Within r²SCAN+rVV10, a single Cu adatom on Ir(111) under 1.5% of biaxial tension (remark: the program warned about an electronic state) is found to have a shortest distance to an Ir atom at the most stable adsorption site of 2.49 angstrom, a perpendicular height over the clean surface's highest atom, in the most favorable site of 1.90 angstrom, a Bader charge in the most favourable adsorption site of 0.28 e, a Hirshfeld spin moment (absolute value) of the adsorbed atom at its global-minimum adsorption site of 0.00 Bohr magnetons and an energy of the hcp hollow relative to the fcc hollow of 0.020 eV. Within DFT (PBEsol), a single Rh adatom on two layers of pseudomorphic Ir on Rh(111) (remark: the added element's arrangement is assumed) is found to have a shortest distance to an Ir atom at the transition state of the lowest-barrier hop of 2.42 angstrom, a transition-state height above the clean surface's topmost atom, for the lowest-barrier hop of 1.98 angstrom, a q<sub>Bader</sub>(TS), lowest-barrier hop of 0.09 e and an unsigned Hirshfeld spin moment of the adatom in the transition state for the easiest hop of 0.00 Bohr magnetons. Within r²SCAN+rVV10, a single Mo adatom on two layers of pseudomorphic Ir on Ru(0001) (remark: the program warned about an electronic state; the added element's arrangement is assumed) is found to have a shortest distance to an Ir atom at the most stable adsorption site of 2.34 angstrom, a perpendicular height over the clean surface's highest atom, in the most favorable site of 1.74 angstrom, a Bader charge in the most favourable adsorption site of 0.85 e, a Hirshfeld spin moment (absolute value) of the adsorbed atom at its global-minimum adsorption site of 0.00 Bohr magnetons and an energy of the hcp hollow relative to the fcc hollow of -0.271 eV.